DFT results

Q: What does DD-r²SCAN give for the Ga–W complex (Ga_Hf–W_Hf) in ordered Hf0.5Zr0.5O2 (space group No. 7) (atomically ordered alloy, global-minimum geometry for each charge state q) (remark: the supercell may bias an open shell's anisotropy; not checked against measurements)?
A: The strain derivative of the defect formation energy, dE_f/dε, for biaxial tension in the (001) plane, q = -1, E_F at the VBM is 58 meV/% and the first derivative of the defect formation energy with respect to tensile strain, [100] uniaxial stress, q = -1, Fermi level pinned at the top of the valence band is 21 meV/%.

Q: What does DD-r²SCAN give for Cl on O's site next to Y on Al's site in alpha-Al2O3 (space group R-3c) (in its lowest form at each charge) (remark: the supercell may bias an open shell's anisotropy; not checked against measurements)?
A: The strain derivative of the defect formation energy, dE_f/dε, for biaxial tension in the (001) plane, q = +2, E_F at the VBM is -591 meV/%, the strain sensitivity of the defect formation energy under [100] uniaxial tensile stress, signed minimum over orientations (q = +2, Fermi level at VBM) is -237 meV/% and the upper limit over orientations of the formation energy vs. tensile strain slope, uniaxial stress along [100], charge +2, Fermi energy at the valence band edge is -155 meV/%.

Q: What does HSE06 give for La on Hf's site next to a vacancy of O in monoclinic HfO2 (space group P21/c) (in its lowest form at each charge) (remark: the supercell may bias an open shell's anisotropy; not checked against measurements)?
A: The biaxial strain coefficient of the formation energy, (001) plane, tensile strain positive, charge state q = 0 is -151 meV/% and the dE_f/dε (uniaxial stress ∥ [100], tensile ε > 0, q = 0) is -44 meV/%.

Task: estimate the DD-r²SCAN result for Ca on Ga's site next to Li on Ga's site in β-Ga2O3 (space group C2/m) (in its lowest form at each charge) (remark: the supercell may bias an open shell's anisotropy; not checked against measurements).
Answer: strain derivative of the defect formation energy, dE_f/dε, for biaxial tension in the (001) plane, q = -2, E_F at the VBM -298 meV/% and first derivative of the defect formation energy with respect to tensile strain, [100] uniaxial stress, q = -2, Fermi level pinned at the top of the valence band -69 meV/%

Q: What does DD-r²SCAN give for F on O's site next to Ti on Hf's site in HfSiO4 (space group I41/amd) (in its lowest form at each charge) (remark: the supercell may bias an open shell's anisotropy; not checked against measurements)?
A: The biaxial strain coefficient of the formation energy, (001) plane, tensile strain positive, charge state q = 0 is 33 meV/%, the lowest slope of formation energy vs. tensile strain among defect orientations, uniaxial stress along [100], charge 0 is -23 meV/% and the rate of change of the formation energy with uniaxial-stress tensile strain along [100], q = 0, highest value over orientations is 55 meV/%.

Task: estimate the DD-r²SCAN result for Zr on Si's site next to interstitial F in alpha-quartz SiO2 (space group P3221) (in its lowest form at each charge) (remark: the supercell may bias an open shell's anisotropy; not checked against measurements).
Answer: biaxial strain coefficient of the formation energy, (001) plane, tensile strain positive, charge state q = 0 -104 meV/%, lowest slope of formation energy vs. tensile strain among defect orientations, uniaxial stress along [100], charge 0 -87 meV/% and rate of change of the formation energy with uniaxial-stress tensile strain along [100], q = 0, highest value over orientations -5 meV/%